Calculated properties

[DFT (r2SCAN)] Co2Pt7 (Fmmm): site moments (Co) = 2.32 μB